PET-MAD-S 1.6 (machine-learned potential) gives Zn2Pd6B (Fm-3m) an arithmetic mean of the Voigt and Reuss shear moduli of 57.72 GPa, a polycrystalline Young's modulus (Hill) of 153.3 GPa, an elastic tensor component C11 of 215.4 GPa, an elastic tensor component C12 of 115.6 GPa, an elastic tensor component C44 of 63.62 GPa and a Hill-averaged Poisson ratio of 0.328.

rigid-ion Morse (force field) predicts that rhombohedral zinc metagermanate (R32) (in the unit cell of NiGeO3) has an arithmetic mean of the Voigt and Reuss shear moduli of 93.07 GPa, a polycrystalline Young's modulus (Hill) of 240.7 GPa, an elastic tensor component C11 of 323.4 GPa, an elastic tensor component C12 of 139.8 GPa, an elastic tensor component C13 of 103.0 GPa and an elastic tensor component C33 of 407.4 GPa.

PBEsol gives rhombohedral lithium antimonate (R-3c) an arithmetic mean of the Voigt and Reuss shear moduli of 100.1 GPa, a polycrystalline Young's modulus (Hill) of 246.6 GPa, an elastic tensor component C11 of 286.3 GPa, an elastic tensor component C12 of 79.93 GPa and an elastic tensor component C13 of 98.65 GPa.

SevenNet-0 (machine-learned potential) predicts that orthorhombic ordered Si0.5Ge0.5O2 (Cmmm) has an arithmetic mean of the Voigt and Reuss shear moduli of 153.8 GPa, a polycrystalline Young's modulus (Hill) of 382.2 GPa, a Hill-averaged Poisson ratio of 0.243, an isotropic aggregate VP of 9.381 km/s, an aggregate shear-wave velocity VS of 5.469 km/s and a Debye temperature (elastic) of 872.6 K.

SevenNet-0 (machine-learned potential) predicts that rhombohedral Sr2FePtO6 (R-3) has an arithmetic mean of the Voigt and Reuss shear moduli of 50.17 GPa, a polycrystalline Young's modulus (Hill) of 135.2 GPa, an elastic tensor component C11 of 222.9 GPa, an elastic tensor component C12 of 137.1 GPa, an elastic tensor component C13 of 100.7 GPa and an elastic tensor component C33 of 215.2 GPa.

MACE-MPA-0 (machine-learned potential) gives monoclinic NiSn (C2/m) an arithmetic mean of the Voigt and Reuss shear moduli of 52.00 GPa, a polycrystalline Young's modulus (Hill) of 135.2 GPa, a Hill-averaged Poisson ratio of 0.300, an isotropic aggregate VP of 4.571 km/s, an aggregate shear-wave velocity VS of 2.443 km/s and a Debye temperature (elastic) of 316.5 K.

PET-OMat-S (machine-learned potential) gives monoclinic Ta2WO8 (Cm) an arithmetic mean of the Voigt and Reuss shear moduli of 68.33 GPa, a polycrystalline Young's modulus (Hill) of 182.5 GPa, a Hill-averaged Poisson ratio of 0.335, an isotropic aggregate VP of 6.260 km/s, an aggregate shear-wave velocity VS of 3.117 km/s and a Debye temperature (elastic) of 427.4 K.

MACE-MPA-0 (machine-learned potential) gives hexagonal Ir3GaGe2 (P6/mmm) an arithmetic mean of the Voigt and Reuss shear moduli of 72.29 GPa, a polycrystalline Young's modulus (Hill) of 192.2 GPa, an elastic tensor component C11 of 315.4 GPa, an elastic tensor component C12 of 144.5 GPa, an elastic tensor component C13 of 109.1 GPa and an elastic tensor component C33 of 335.5 GPa.